HSE gives N on O's site near the interface of Al2O3 on GaN(0001) (0.8 Å into the amorphous Al2O3 from interface 1, the Ga face, (0001), of GaN against Al2O3, at a site bonded to 2 Al + 1 Ga) (remark: one site in one model; shallow levels aren't counted) an energetically favoured charge state with EF at the top of the GaN valence band of 1 e and an equilibrium charge state with EF at the conduction band edge of GaN of -1 e.